Calculated properties

| Formula | Case | Theory | Remark | Result |
|---|---|---|---|---|
| a-InGaZnO4 model prepared by cooling at 3 K/ps | O atom (bonded to 3 In and 1 Zn; 3.80 Å from the defect) at an O vacancy holding one H (charge -1; as H on metal; the missing O was bonded to 2 In and 1 Ga; nearest metals Ga at 1.7 Å, In at 1.8 Å, In at 2.2 Å, Ga at 3.3 Å and Zn at 3.5 Å) | r²SCAN | such values missed their lab check; a learned potential made the glass; it may ionize in a larger cell; metals trap two of the electrons, and in HSE06 such forms are almost never as stable as charge +1 | ¹⁷O quadrupole coupling constant (C_Q) -1.71 MHz; η_Q 0.54 |
| Ga-Zn-O in the amorphous phase (Ga:Zn at. ratio 1:5) | O atom (bonded to 1 Ga and 3 Zn; 3.18 Å from the defect) at interstitial H (charge -1; as a hydroxyl; nearest metals Zn at 2.3 Å, Zn at 2.4 Å, Ga at 2.5 Å, Zn at 2.5 Å and Zn at 2.6 Å) | r²SCAN | such values missed their lab check; a learned potential made the glass; it may ionize in a larger cell; metals trap two of the electrons, and in HSE06 such forms are almost never as stable as charge +1; includes a lasting rearrangement of the glass | ¹⁷O quadrupole coupling constant (C_Q) -3.44 MHz; η_Q 0.74 |
| Ga-Zn-O in the amorphous phase (Ga:Zn at. ratio 1:1) | O atom (bonded to 4 Zn; 3.97 Å from the defect) at interstitial H (charge -1; as H on metal; nearest metals Ga at 1.6 Å, Zn at 2.4 Å, Ga at 3.0 Å, Ga at 3.2 Å and Zn at 3.3 Å) | LAK on r2SCAN geometries | such values missed their lab check; a learned potential made the glass; usually not the lowest form at this charge | ¹⁷O quadrupole coupling constant (C_Q) -2.61 MHz |
| amorphous In-Ga-Zn oxide (In:Ga:Zn = 3:1:2) | O atom (bonded to 2 In and 1 Ga; to 3 In and 1 Ga without the defect; 1.92 Å from the defect) at an O vacancy (charge +2; the missing O was bonded to 2 In, 1 Ga and 1 Zn; nearest metals In at 2.1 Å, In at 2.3 Å, Ga at 2.4 Å, Zn at 2.9 Å and Ga at 3.3 Å) | HSE06 on r2SCAN geometries | such values missed their lab check; a learned potential made the glass; includes a lasting rearrangement of the glass | ¹⁷O quadrupole coupling constant (C_Q) 4.28 MHz |